DFT results

r²SCAN+SOC predicts that C13H20Cl2N2Ru (Cc) has a spin splitting ΔE_VB of 1 meV and a SOC-induced conduction-band spin splitting of 0.00 meV.